Formula; Case; Theory; Remark; Result
a Si dangling bond (backed by two C and one N) near the interface of nitrided SiO2 on 4H-SiC(11-20); 0.6 Å into the 4H-SiC from interface 2, total charge 0, reaction: Si• + H2 → Si-H + H; LC-ωPBE; "one path at one site in one model; the same calculation in HSE06 missed its lab check"; "energy of the initial state with respect to the neutral dangling bond plus free H2 0.47 eV; reaction energy referenced to isolated reactants, with the products fully separated 0.53 eV"
a Si dangling bond (backed by three O) near the interface of SiO2 on Si(001); 3.1 Å into the amorphous SiO2 from interface 1, total charge 0, reaction: Si• + H2 → Si-H + H; hybrid DFT (HSE06); "one path at one site in one model; this method missed its lab check"; "energy of the initial state with respect to the neutral dangling bond plus free H2 0.00 eV; energy at the top of the minimum-energy path relative to the unreacted neutral dangling bond and isolated H2 0.45 eV; reaction energy referenced to isolated reactants, with the products fully separated 0.24 eV"